Simulation summary

Calculations on ordered PbBrI0.75Cl0.25 (Cm, monoclinic) with HSE06 (remark: doubtful: it includes the strain energy of another functional's geometry) yield a PbBrI–PbBrCl mixing energy (P21/m endmembers as reference) of 7.983 meV atom⁻¹.